First-principles data

compound & functional & remark & result \\
\hline
I4/mmm MoSi2(001) on P63/mmc MnSb(10-10), fit 2 & r2SCAN+rVV10 & - & W$_{sep}$ 1.56 J m⁻²; minimum interfacial distance 2.38 Å; contact potential V$_{c}$ -0.0818 eV \\
Pm-3m SrTl(100) on I-42d CuPN2(101) & r2SCAN+rVV10 & this method failed a lab check: work of separation & W$_{sep}$ 3.09 J m⁻² \\
YCuO$_{2}$ (10$\bar{1}$0) (P6$_{3}$/mmc) deposited on Ba$_{2}$HfS$_{4}$ (001) (I4/mmm) & r2SCAN+rVV10 & - & W$_{sep}$ 0.556 J m⁻²; minimum interfacial distance 2.66 Å; interface dipole (ID) 0.530 eV \\
Sn (110) (I4$_{1}$/amd) deposited on TbMg (110) (Pm$\bar{3}$m), coincidence cell 2 & r2SCAN+rVV10 & - & W$_{sep}$ 2.19 J m⁻²; minimum interfacial distance 2.92 Å; contact potential V$_{c}$ 0.845 eV \\
Mg$_{2}$V$_{2}$O$_{7}$ (010) (P$\bar{1}$) deposited on C (100) (Fd$\bar{3}$m) & r2SCAN+rVV10 & - & W$_{sep}$ 1.07 J m⁻²; minimum interfacial distance 1.42 Å; interface dipole (ID) -0.547 eV \\
Zr$_{3}$Al$_{3}$C$_{5}$ (0001) (P6$_{3}$/mmc) deposited on GdSb (100) (Fm$\bar{3}$m) & r2SCAN+rVV10 & - & W$_{sep}$ 1.48 J m⁻²; minimum interfacial distance 2.69 Å; contact potential V$_{c}$ -1.32 eV \\
LiCl (100) (Fm$\bar{3}$m) deposited on CdZnTe$_{2}$ (100) (P$\bar{4}$m2) [zincblende (110)] & r2SCAN+rVV10 & - & W$_{sep}$ 0.182 J m⁻²; minimum interfacial distance 3.22 Å; interface dipole (ID) 0.0518 eV \\
Ni$_{2}$Si (001) (Pnma) deposited on BaBiO$_{3}$ (111) (C2/m) & r2SCAN+rVV10 & this method failed a lab check: work of separation & W$_{sep}$ 3.17 J m⁻² \\
Pb (111) on a ZrO$_{2}$ (001) (tetragonal zirconia structure) substrate & r2SCAN+rVV10 & this method failed a lab check: a work of adhesion's change between two substrates & W$_{sep}$ 0.370 J m⁻²; work of adhesion (capped at twice the metal surface energy) 0.373 J m⁻²; equilibrium contact angle 101 ° \\
Ta$_{4}$AlC$_{3}$ (0001) (P6$_{3}$/mmc) deposited on GaSb (110) (F$\bar{4}$3m) & r2SCAN+rVV10 & this method failed a lab check: work of separation & W$_{sep}$ 2.47 J m⁻² \\
Pb (111) on an YVO$_{4}$ (100) (zircon structure) substrate & r2SCAN+rVV10 & this method failed a lab check: a work of adhesion's change between two substrates & W$_{sep}$ 0.420 J m⁻²; work of adhesion (capped at twice the metal surface energy) 0.424 J m⁻²; equilibrium contact angle 95.1 ° \\
I4/mmm In(101) on P63/mmc Tc(10-11), fit 3 & r2SCAN+rVV10 & - & W$_{sep}$ 2.88 J m⁻²; minimum interfacial distance 2.78 Å; contact potential V$_{c}$ -0.897 eV \\
TiN(001) on MoC(10−11) (tungsten carbide structure) & r2SCAN+rVV10 & - & W$_{sep}$ 2.31 J m⁻²; work of adhesion (capped at twice the metal surface energy) 2.31 J m⁻²; equilibrium contact angle 72.8 °; interfacial separation 2.20 Å \\
LiF (100) (Fm$\bar{3}$m) deposited on MgS (100) (Fm$\bar{3}$m) & r2SCAN+rVV10 & - & W$_{sep}$ 0.332 J m⁻²; minimum interfacial distance 2.10 Å; interface dipole (ID) -0.893 eV \\
Im-3m Nb(110) on P-1 Ca2V2O7(001) & r2SCAN+rVV10 & this method failed a lab check: work of separation & W$_{sep}$ 2.23 J m⁻² \\
Co$_{2}$Si (100) (Pnma) deposited on CeO$_{2}$ (111) (Fm$\bar{3}$m) & r2SCAN+rVV10 & this method failed a lab check: work of separation & W$_{sep}$ 2.81 J m⁻² \\